## Ti3Co5 (P4/mmm, No. 123)
PBEsol results
lowest zone-center optical phonon frequency (negative if imaginary): 94.29 cm^-1

## W2Au10Zn3Pd (Amm2, No. 38), biaxial ε∥ = -0.5%, (001) plane
PBEsol+DMFT results
maximum PM-phase persistent d-shell moment: 0.016 μ_B
largest instantaneous d-electron local moment: 0.665 μ_B
mass enhancement m*/m: 1.002

## Sn6Ge5Pb (P3m1, No. 156)
r2SCAN results
DOS near EF (about ±0.4 eV): 0.174 states/eV per atom

## In5BP3Sb3 (P3m1, No. 156)
r2SCAN results
Hill shear modulus: 29.08 GPa
Young's modulus E in the Hill approximation: 74.74 GPa
elastic constant C11: 97.67 GPa
elastic constant C12: 35.95 GPa
elastic constant C13: 32.50 GPa
elastic constant C33: 126.5 GPa

## Sr2Ni6Sn (C2/m)
PET-OMat-S (machine-learned potential) results
cell volume per atom: 17.1 Å3/atom

## Na5H4F (R-3m, No. 166), biaxial ε∥ = +0.5%, (0001) plane
PBEsol results
hole effective mass mh* harmonically averaged over directions: 2.136 mₑ
strain energy: 0.064 meV atom⁻¹
mean in-plane normal stress in the tension-positive convention: 0.324 GPa

## HfFeNiSi2 (Cccm)
LDA results
DOS near EF (about ±0.2 eV): 0.558 states/eV per atom

## Mn5Si3 (P6_3/mcm, No. 193), biaxial ε∥ = -1%, (0001) plane
revTPSS results
remark: doubtful: the average over energy may be far from the value at the Fermi level itself, and can even change the other way
DOS near EF (about ±0.4 eV): 1.055 states/eV per atom